Calculated properties

Compound	Symmetry	Case	Functional	Remark	Result
Ti-Ta-Ni-Cu compound TiTaNiCu2	P4/nmm	-3.6% biaxial strain parallel to (110)	r2SCAN	-	density of states within about 0.2 eV of the Fermi level 0.505 states/eV per atom; energy relative to the unstrained cell 41.90 meV/atom; mean in-plane stress, positive in tension -14.18 GPa
Y-Zr-Rh compound Y3ZrRh4	P4/mmm	-	SCAN	doubtful: the k-mesh, or the interpolation on it, may be too coarse	density of states within about 0.2 eV of the Fermi level 0.465 states/eV per atom
Au5Sn	C2/m	-	r2SCAN	-	density of states within about 0.2 eV of the Fermi level 0.272 states/eV per atom
indium aluminum arsenide In2AlAs3	P-3m1	-	r2SCAN	doubtful	density of states within about 0.2 eV of the Fermi level 0.445 states/eV per atom
indium selenide InSe	I4/mmm	+1% biaxial strain parallel to (001)	OFR2	-	density of states within about 0.2 eV of the Fermi level 0.087 states/eV per atom; energy relative to the unstrained cell 1.522 meV/atom; mean in-plane stress, positive in tension 1.169 GPa
magnesium yttrium selenide Mg4YSe5	I4/mmm	-	MS0	-	density of states within about 0.2 eV of the Fermi level 0.198 states/eV per atom
titanium vanadium chromium nitride Ti3VCrN5	R3m	(0001) plane strained biaxially by +2%, remaining dimensions unchanged	PBEsol	-	density of states within about 0.2 eV of the Fermi level 0.508 states/eV per atom; spin polarisation near the Fermi level -0.59 %; largest spin moment on one atom 1.978 μB; energy relative to the unstrained cell 15.65 meV/atom; mean in-plane stress, positive in tension 13.40 GPa
SrAuBi	P-6m2	-	r2SCAN+SOC	-	density of states within about 0.2 eV of the Fermi level 0.197 states/eV per atom; mean Fermi velocity 3.054 10⁵ m/s